rhombohedral Cu₃AgCo in #160, biaxial ε_∥ = -1%, (0001) plane by r²SCAN → cell length a 2.590 Å, unit cell dimension c 32.41 Å, ρ 9.462 g/cm^3, ⟨d_NN⟩ 2.540 Å, shortest center-to-vertex distance in the Co coordination polyhedron 2.531 Å, distance from cobalt to the furthest atom in its first coordination sphere 2.590 Å
tetragonal In₂AgLiSe₄ in #82, biaxial ε_∥ = +2%, (100) plane by r²SCAN → m_h* (harmonic average over directions) 0.363 mₑ, elastic strain energy 2.674 meV atom⁻¹, direction-averaged in-plane stress σ_ip (positive for tension) 0.775 GPa